Crystal  System  Method  Remark  Initial-state Ga 1s binding-energy shift (relative to its element's mean in the defect-free film) [eV]  Initial-state Ga 1s binding-energy shift (relative to the same atom without the defect) [eV]
a-InGaZnO4  Ga atom (bonded to 4 O; 3.14 Å from the defect) at interstitial H (charge +1; as a hydroxyl; nearest metals In at 2.5 Å, In at 2.7 Å, Ga at 2.7 Å, Ga at 2.9 Å and In at 3.1 Å)  DFT (r2SCAN)  not checked against measurements; a learned potential made the glass; without the cell's charged background, about 0.2 eV higher per unit of positive charge; with the core hole its sign may differ  -0.01  0.09
amorphous 3:1:1 indium-gallium-zinc oxide  Ga atom (bonded to 4 O; to 5 O without the defect; 2.42 Å from the defect) at an O vacancy (charge 0; the missing O was bonded to 1 In and 2 Ga; nearest metals Ga at 1.6 Å, In at 1.7 Å, Ga at 2.4 Å, Zn at 2.6 Å and In at 3.4 Å)  DFT (r2SCAN)  not checked against measurements; a learned potential made the glass; with the core hole its sign may differ  -0.04  0.15
In-Ga-O in the amorphous phase (In:Ga at. ratio 1:2)  Ga atom (bonded to 4 O; 3.28 Å from the defect) at an O vacancy holding one H (charge +1; as H on metal; the missing O was bonded to 4 In; nearest metals In at 2.1 Å, In at 2.2 Å, In at 2.3 Å, Ga at 3.3 Å and In at 3.6 Å)  DFT (r2SCAN)  not checked against measurements; a learned potential made the glass; without the cell's charged background, about 0.2 eV higher per unit of positive charge; with the core hole its sign may differ  0.24  0.08
In-Ga-O in the amorphous phase (In:Ga at. ratio 1:1)  Ga atom (bonded to 4 O; 2.92 Å from the defect) at interstitial H (charge -1; as a hydroxyl; nearest metals Ga at 2.4 Å, In at 2.6 Å, Ga at 2.9 Å, Ga at 3.0 Å and Ga at 3.1 Å)  DFT (r2SCAN)  not checked against measurements; a learned potential made the glass; metals trap two of the electrons, and in HSE06 such forms are almost never as stable as charge +1; includes a lasting rearrangement of the glass; without the cell's charged background, about 0.2 eV higher per unit of positive charge; with the core hole its sign may differ  0.10  0.04
amorphous 1:4:1 indium-gallium-zinc oxide  Ga atom (bonded to 5 O; 3.06 Å from the defect) at an O vacancy holding one H (charge +1; as H on metal; the missing O was bonded to 3 Ga; nearest metals Ga at 1.8 Å, Ga at 2.0 Å, Ga at 2.2 Å, Ga at 3.1 Å and Zn at 3.1 Å)  DFT (r2SCAN)  not checked against measurements; a learned potential made the glass; without the cell's charged background, about 0.2 eV higher per unit of positive charge; with the core hole its sign may differ  0.30  0.07
amorphous 1:2:1 indium-gallium-zinc oxide  Ga atom (bonded to 4 O; to 5 O without the defect; 2.12 Å from the defect) at an O vacancy (charge +2; the missing O was bonded to 3 Ga; nearest metals Ga at 2.0 Å, Ga at 2.1 Å, Ga at 2.2 Å, Zn at 2.7 Å and Zn at 3.1 Å)  DFT (r2SCAN)  not checked against measurements; a learned potential made the glass; without the cell's charged background, about 0.2 eV higher per unit of positive charge; with the core hole its sign may differ  -0.11  0.09
amorphous 3:1:2 indium-gallium-zinc oxide  Ga atom (bonded to 5 O; 3.89 Å from the defect) at interstitial H (charge -1; as H on metal; nearest metals Ga at 1.8 Å, In at 1.8 Å, Zn at 2.9 Å, In at 3.0 Å and In at 3.3 Å)  DFT (r2SCAN)  not checked against measurements; a learned potential made the glass; usually not the lowest form at this charge; without the cell's charged background, about 0.2 eV higher per unit of positive charge; with the core hole its sign may differ  0.08  -0.04
amorphous 1:3:2 indium-gallium-zinc oxide  Ga atom (bonded to 5 O; 3.91 Å from the defect) at an O vacancy holding two H (charge 0; as two H on metals; the missing O was bonded to 2 Ga and 1 Zn; nearest metals Ga at 1.7 Å, Zn at 2.0 Å, Ga at 2.0 Å, Ga at 3.1 Å and In at 3.4 Å)  DFT (r2SCAN)  not checked against measurements; a learned potential made the glass; with the core hole its sign may differ  0.48  0.10
Ga-Zn-O in the amorphous phase (Ga:Zn at. ratio 5:1)  Ga atom (bonded to 5 O; 2.77 Å from the defect) at interstitial H (charge -1; as H on metal; nearest metals Ga at 1.6 Å, Ga at 2.5 Å, Ga at 2.8 Å, Ga at 3.0 Å and Ga at 3.3 Å)  DFT (r2SCAN)  not checked against measurements; a learned potential made the glass; usually not the lowest form at this charge; without the cell's charged background, about 0.2 eV higher per unit of positive charge; with the core hole its sign may differ  -0.56  -0.18
a-Ga2O3  Ga atom (bonded to 4 O; 3.45 Å from the defect) at interstitial H (charge -1; as H on metal; nearest metals Ga at 1.5 Å, Ga at 2.9 Å, Ga at 2.9 Å, Ga at 3.0 Å and Ga at 3.0 Å)  DFT (r2SCAN)  not checked against measurements; a learned potential made the glass; usually not the lowest form at this charge; includes a lasting rearrangement of the glass; without the cell's charged background, about 0.2 eV higher per unit of positive charge; with the core hole its sign may differ  0.11  -0.10
In-Ga-O in the amorphous phase (In:Ga at. ratio 1:5)  Ga atom (neighbours O at 1.88, 1.88, 1.93 and 1.97 Å; H at 1.69 Å; nearest metal Ga at 2.79 Å; 1.69 Å from the defect) at interstitial H (charge -1; as H on metal; nearest metals Ga at 1.7 Å, Ga at 1.8 Å, Ga at 2.3 Å, Ga at 2.8 Å and In at 3.3 Å)  DFT (r2SCAN)  not checked against measurements; a learned potential made the glass; usually not the lowest form at this charge; without the cell's charged background, about 0.2 eV higher per unit of positive charge; with the core hole its sign may differ  -0.28  -0.48
Ga-Zn-O in the amorphous phase (Ga:Zn at. ratio 1:1)  Ga atom (bonded to 5 O; 3.35 Å from the defect) at an O vacancy holding one H (charge +1; as H on metal; the missing O was bonded to 2 Ga and 2 Zn; nearest metals Zn at 1.8 Å, Zn at 2.0 Å, Ga at 2.5 Å, Zn at 3.0 Å and Ga at 3.0 Å)  DFT (r2SCAN)  not checked against measurements; a learned potential made the glass; without the cell's charged background, about 0.2 eV higher per unit of positive charge; with the core hole its sign may differ  0.23  0.09
amorphous 1:1:4 indium-gallium-zinc oxide  Ga atom (bonded to 4 O; 3.85 Å from the defect) at an O vacancy holding one H (charge -1; as H on metal; the missing O was bonded to 4 Zn; nearest metals Zn at 1.5 Å, Zn at 1.7 Å, In at 2.1 Å, Zn at 2.7 Å and Zn at 3.3 Å)  DFT (r2SCAN)  not checked against measurements; a learned potential made the glass; it may ionize in a larger cell; metals trap two of the electrons, and in HSE06 such forms are almost never as stable as charge +1; without the cell's charged background, about 0.2 eV higher per unit of positive charge; with the core hole its sign may differ  0.12  0.05
amorphous 4:1:1 indium-gallium-zinc oxide  Ga atom (bonded to 5 O; 3.85 Å from the defect) at interstitial H (charge -1; as H on metal; nearest metals In at 1.9 Å, In at 2.2 Å, In at 2.5 Å, In at 2.6 Å and Zn at 3.2 Å)  DFT (r2SCAN)  not checked against measurements; a learned potential made the glass; usually not the lowest form at this charge; includes a lasting rearrangement of the glass; without the cell's charged background, about 0.2 eV higher per unit of positive charge; with the core hole its sign may differ  -0.03  -0.04
In-Ga-O in the amorphous phase (In:Ga at. ratio 2:1)  Ga atom (bonded to 4 O; 2.62 Å from the defect) at interstitial H (charge +1; as a hydroxyl; nearest metals In at 2.5 Å, In at 2.6 Å, Ga at 2.6 Å, In at 2.6 Å and In at 2.7 Å)  DFT (r2SCAN)  not checked against measurements; a learned potential made the glass; without the cell's charged background, about 0.2 eV higher per unit of positive charge; with the core hole its sign may differ  0.37  0.26
amorphous 1:1:2 indium-gallium-zinc oxide  Ga atom (bonded to 4 O; 3.50 Å from the defect) at interstitial H (charge -1; as H on metal; nearest metals Zn at 1.6 Å, Zn at 1.9 Å, Zn at 2.6 Å, Ga at 2.8 Å and Zn at 3.2 Å)  DFT (r2SCAN)  not checked against measurements; a learned potential made the glass; usually not the lowest form at this charge; without the cell's charged background, about 0.2 eV higher per unit of positive charge; with the core hole its sign may differ  0.74  -0.06